Computed values

baddeleyite-type hafnium oxide, P dopant on an O site, on the O site with 4 Hf neighbours at a mean 2.20 Å, net spin 0 μB at charge +3 and 1 μB at charge +2, in a metastable form at charge +2 by r²SCAN (remark: it has rearranged away from the named sites; one charge is never the lowest (negative U); the host also self-traps holes; such energies were too low in their lab check) => vertical emission energy if radiative (hole capture at charge +2) 2.56 eV